Simulation summary

H₃O⁺-assisted hydrolysis of TiF₃–OTi(OH)₃ (a cluster mimicking TiO₂) at the Ti–O bond in water, 3 more waters included explicitly, 1 mol dm⁻³ etchant, proceeds by hydrolysis
functional: ωB97M-V/SMD//B3LYP-D4
remark: this method missed its lab check; the metal has fewer neighbors than in many solids, so may react far more easily than its film; the metal may hold too few waters; ωB97M-V's barriers on metals are below measured ones; forms with a further bridge, which can be much lower, were left out
overall free-energy barrier ΔG‡ (25 °C, largest climb from the reactants or any earlier minimum): 53.2 kJ mol⁻¹
log10 of the Eyring rate constant per bond (s⁻¹) at 25 °C and 1 M etchant: 3.5

aqueous-phase Si–F scission of Si(OH)₃-F by the OH⁻ ion, no extra explicit H2O, [etchant] = 1 M, associative mechanism
functional: ωB97M-V/SMD//B3LYP-D4
remark: this method missed its lab check; with so few waters the barrier may be far off
overall free-energy barrier ΔG‡ (25 °C, largest climb from the reactants or any earlier minimum): 56.5 kJ mol⁻¹
log10 of the Eyring rate constant per bond (s⁻¹) at 25 °C and 1 M etchant: 2.9

In–O bond rupture by aqueous HF attack on indium silicate modeled as the [In(OH)₃–OSi(OH)₃]⁻ cluster, with 3 extra explicit water molecules and 1 M etchant, route where the new group first attaches to the metal
functional: ωB97M-V/SMD//B3LYP-D4
remark: this method missed its lab check; the metal has fewer neighbors than in many solids, so may react far more easily than its film; the metal may hold too few waters; ωB97M-V's barriers on metals are below measured ones; forms with a further bridge, which can be much lower, were left out
overall free-energy barrier ΔG‡ (25 °C, largest climb from the reactants or any earlier minimum): 30.7 kJ mol⁻¹
log10 of the Eyring rate constant per bond (s⁻¹) at 25 °C and 1 M etchant: 7.4

breaking of the Si–O bond by aqueous H₃PO₄ plus H₃O⁺ in a Si(NH₂)₃-OSiH₃ cluster representing silicon oxynitride, associative alternative to the most favorable pathway found, 1 M etchant as a preformed complex, 3 added explicit waters
functional: ωB97M-V/C-PCM//B3LYP-D4
remark: this method missed its lab check; a structure keeps a stray imaginary mode
overall free-energy barrier ΔG‡ (25 °C, largest climb from the reactants or any earlier minimum): 79.4 kJ mol⁻¹

the aqueous cleavage of the Si-H bond of Si(CH3)3-H (a cluster model of hydrogen-rich SiC or SiCO) by HF, 3 further explicit waters, etchant at 1 mol/L, direct path with no adduct
functional: r²SCAN-D4/SMD//B3LYP-D4
remark: this method missed its lab check
overall free-energy barrier ΔG‡ (25 °C, largest climb from the reactants or any earlier minimum): 116.8 kJ mol⁻¹
log10 of the Eyring rate constant per bond (s⁻¹) at 25 °C and 1 M etchant: -7.7

the aqueous cleavage of the Ta-O bond of TaO(OH)2-OTaO(OH)2 (a cluster model of Ta2O5) by F⁻, 4 further explicit waters, etchant at 1 mol/L, a path on which the metal first binds the new group
functional: PBE0-D3(BJ)/SMD//B3LYP-D4
remark: this method missed its lab check; the metal has fewer neighbors than in many solids, so may react far more easily than its film; the metal may hold too few waters; ωB97M-V's barriers on metals are below measured ones; forms with a further bridge, which can be much lower, were left out
overall free-energy barrier ΔG‡ (25 °C, largest climb from the reactants or any earlier minimum): 53.5 kJ mol⁻¹
log10 of the Eyring rate constant per bond (s⁻¹) at 25 °C and 1 M etchant: 3.4

neutral Si–Ge bond hydrolysis in Si(GeH₃)(OH)₂–GeH₃ (SiGe cluster model) in water, with 1 more explicit water, in pure H2O, direct path bypassing any adduct
functional: ωB97M-V/SMD//B3LYP-D4
remark: this method missed its lab check; ωB97M-V's barriers for Ge and SiGe are far above those from measured etch rates
overall free-energy barrier ΔG‡ (25 °C, largest climb from the reactants or any earlier minimum): 87.5 kJ mol⁻¹
log10(k_Eyring/s⁻¹) per bond at 25 °C in pure water: -2.5

breaking of the Si-N bond by F⁻(aq) in silicon nitride modeled as the cluster Si(OH)₃-NHSiH₃, explicit solvation by 4 further H2O, 1 mol dm⁻³ etchant, by an associative mechanism
functional: PBE0-D3(BJ)/SMD//B3LYP-D4
remark: this method missed its lab check; ωB97M-V's Si-N barriers are far below those from measured etch rates
overall free-energy barrier ΔG‡ (25 °C, largest climb from the reactants or any earlier minimum): 54.4 kJ mol⁻¹
log10 of the Eyring rate constant per bond (s⁻¹) at 25 °C and 1 M etchant: 3.3

aqueous GaCl₂(H₂O)-PH₂ + HF reaction (Ga–P cleavage, GaP cluster model), extra explicit H2O: 3, etchant: 1 mol/L, path: alternative to lowest found, mechanism: metal binds incoming group first
functional: r²SCAN-D4/SMD//B3LYP-D4
remark: this method missed its lab check; the metal has fewer neighbors than in many solids, so may react far more easily than its film; the metal may hold too few waters; ωB97M-V's barriers on metals are below measured ones
overall free-energy barrier ΔG‡ (25 °C, largest climb from the reactants or any earlier minimum): 35.4 kJ mol⁻¹

combined attack of H₃PO₄ and H₃O⁺ on SiF₃-OH with Si–O bond breaking in aqueous medium, with 3 extra water molecules treated explicitly, 1 mol L⁻¹ preassembled etchant, via an associative pathway
functional: ωB97M-V/C-PCM//B3LYP-D4
remark: this method missed its lab check
overall free-energy barrier ΔG‡ (25 °C, largest climb from the reactants or any earlier minimum): 75.3 kJ mol⁻¹
log10 of the pseudo-first-order Eyring rate constant per bond in s⁻¹ at 25 °C and 1 mol/L preassociated etchant: -0.4

H₃O⁺-mediated hydrolysis of the Si–O bond of Si(OH)₂F-OH in water, explicit solvation by 3 further H2O, 1 mol dm⁻³ etchant, by an associative mechanism
functional: PBE0-D3(BJ)/SMD//B3LYP-D4
remark: this method missed its lab check; probably too high, as the hydronium must stay beside the bond
overall free-energy barrier ΔG‡ (25 °C, largest climb from the reactants or any earlier minimum): 64.3 kJ mol⁻¹
log10 of the Eyring rate constant per bond (s⁻¹) at 25 °C and 1 M etchant: 1.5

the aqueous cleavage of the Si-H bond of Si(OH)-H on an edge of a ten-atom cage cut from silicon and capped with H, as on a (100) face (a cluster model of silicon) by water (helped by NH3), 3 further explicit waters, etchant at 1 mol/L, an alternative to the lowest path found, associative path
functional: LC-ωPBE-D3(BJ)/SMD//B3LYP-D4
remark: this method missed its lab check
overall free-energy barrier ΔG‡ (25 °C, largest climb from the reactants or any earlier minimum): 76.4 kJ mol⁻¹